Calculated properties

According to GGA-PBEsol, a (100) slab of AlAg2BO4 [#82] (12.0 Å film) has a calculated smallest direct gap of 1.118 eV.
At the r²SCAN level, CaTiO3 [R-3] shows a calculated smallest direct gap of 4.157 eV. As measured, CaTiO3 (orthorhombic perovskite, Pnma) has a smallest direct gap of 3.5 eV (Gamma-Gamma, approximate).
At the HSE level, a (100) slab of AuCuCs2I6 [#139] (4.0 Å film) shows a calculated smallest direct gap of 1.182 eV.
According to HSE12+SOC, a (100) slab of PtTiO4 [#109] (9.7 Å film) (remark: doubtful: the k-points may have missed a band edge, or a crossing of bands) has a calculated smallest direct gap of 0.413 eV.
According to HISS, a (010) film of RbAg2Cl3 (about 8 Å thick (on the ordered crystal's own axes), with Cu for the outermost Ag) has a calculated smallest direct gap of 3.021 eV.
At the optB88-vdW level, a (11-20) slab of SnLa2MgO6 [#148] (11.4 Å film) shows a calculated smallest direct gap of 2.858 eV.
According to HSE, IrPbNaH6 [#216] has a calculated smallest direct gap of 2.966 eV.
According to HISS, the (100) surface of Be2Zn3SSe4 [I-4m2] (7.6 Å film) has a calculated smallest direct gap of 3.619 eV.
At the HSE level, a (001) slab of GaMgAs [#5] (22.5 Å film) (remark: doubtful: the cells may differ in a second way, such as a distortion that only some of them made, so their differences needn't come from the stated change) shows a calculated smallest direct gap of 0.825 eV.
At the r2SCAN+SOC level, a (010) slab of Al2GaP2Sb [#8] (4.0 Å film) shows a calculated smallest direct gap of 2.241 eV.
According to HISS+SOC, a (010) slab of InLaO3 [#11] (8.2 Å film) has a calculated smallest direct gap of 4.707 eV.
At the HISS level, Ba2Ag2AsSb [P-6m2] shows a calculated smallest direct gap of 0.665 eV and a hole mass (harmonic mean over directions) of 0.119 m_e.
At the HSE level, a (100) slab of ordered Cd0.2Hg0.4Zn0.4Se [#44] (8.3 Å film) shows a calculated smallest direct gap of 1.661 eV.
At the rev-vdW-DF2 level, a (100) slab of Sr2OPo [#129] (9.6 Å film) shows a calculated smallest direct gap of 1.100 eV.
At the HISS level, Ti2Y2O5S2 [#139] shows a calculated smallest direct gap of 2.492 eV. Measurements on Ti2Y2O5S2 (I4/mmm) find a band gap of 1.9 eV.
At the GW (G0W0@PBEsol) level, a 2D sheet of GeBi2S2Te2 [#160] (1 layer) shows a calculated smallest direct gap of 1.516 eV.
According to r²SCAN, a (101) slab of Sc2Sr2BaO6 [#139] (12.0 Å film) has a calculated smallest direct gap of 2.932 eV.
At the HSE level, Th2N2S [P-3m1] shows a calculated smallest direct gap of 2.591 eV.
At the HSE level, a (010) slab of ordered Sc0.2In0.8N [#8] (3.5 Å film) shows a calculated smallest direct gap of 2.008 eV.
At the HSE06+D3 level, a 2D sheet of AlPS4 [#12] (3 layers) shows a calculated smallest direct gap of 3.328 eV.
According to HSE, a (10-11) slab of Mg2SrAs2 [#164] (10.1 Å film) has a calculated smallest direct gap of 2.168 eV.
At the HISS level, a (11-20) slab of ordered BaCd0.5Zn0.5OS [#156] (4.1 Å film) shows a calculated smallest direct gap of 3.989 eV.
At the HISS level, a (100) slab of ordered Cd0.8Hg0.2S0.2Se0.8 [#44] (4.3 Å film) shows a calculated smallest direct gap of 2.803 eV.
At the HSE06@PBE level, a (11-20) slab of ordered CdS0.5Se0.5 [#156] (6.3 Å film) shows a calculated smallest direct gap of 2.686 eV.